Simulation summary

At the r²SCAN level, Fe3Co3Zn2 [R-3m] shows a calculated energy band gap of 0.00 eV.

According to r²SCAN, triclinic scandium gallium hafnium oxide (ScGaHfO₅) [P1̄] has a cell volume per atom of 12.8 Å³ per atom.

At the r2SCAN+U level, Cu2MoO5 [C2/m] shows a maximum atomic magnetic moment μ_max of 0.63 μ_B, a spontaneous magnetization of 0.00 T and an energy change from FM to the most stable non-FM ordering of -13 meV per magnetic atom.

At the r2SCAN+U+rVV10 level, triclinic Mn₇SF₁₂ [P1] shows a magnetization M of 0.25 μ_B/atom.

At the the learned potential PET-MAD, at its own relaxed structure and not DFT's level, monoclinic copper tin oxide (Cu₂SnO₅) [P2] shows a MLIP-relaxed volume of 10.64 Å³ per atom, an E_f (MLIP energies, MLIP-relaxed geometries) of -0.972 eV per atom and an energy relative to competing phases from a machine-learning potential at its own optimized geometries of 126 meV per atom.

According to r²SCAN, hexagonal cesium vanadium fluoride (CsVF₃) [P6₃/mmc] has a cell volume per atom of 18.1 Å³ per atom.

At the r²SCAN level, tetragonal MoFePt₂ intermetallic [I4/mmm] shows a cell volume per atom of 14.5 Å³ per atom.

At the r²SCAN level, T′-Nd2CuO4 [I4/mmm] shows a compression modulus of 150 GPa.

At the r²SCAN level, orthorhombic barium osmium carbide (Ba₃Os₂C₄) [Cmmm] shows a heat of formation of 0.20 eV per atom.

At the r²SCAN level, monoclinic W₂SiO₆ [P2₁] shows a heat of formation of -2.30 eV per atom.

According to r2SCAN+U, Ni2InAlO5 [P21/m] has a density of 5.89 g/cc and an energy relative to competing phases of 40 meV per atom.

At the r2SCAN+rVV10 level, CuHfTaTe5 [C2/m] (no spin) shows a cell volume per atom of 28.5 Å³ per atom.

At the r2SCAN+rVV10 level, monoclinic manganese rhodium antimonide (MnRh₃Sb₄) [C2/c] shows a magnetization M of 0.44 μ_B/atom.

According to r²SCAN, monoclinic manganese hafnium tantalum nitride (MnHf₂TaN₅) [Cm] has a heat of formation of -1.42 eV per atom.

According to GW (G₀W₀@r2SCAN), orthorhombic AlO(NO₃) [Pnma] has a calculated energy band gap of 7.12 eV.

According to PBEsol+U+V (each end's U and V by linear response), monoclinic NaV(SO₄)F₂ [P2₁/m] (element: Na) has an average open-circuit voltage (OCV) for full sodium removal at the PBEsol+U+V level of 5.08 V.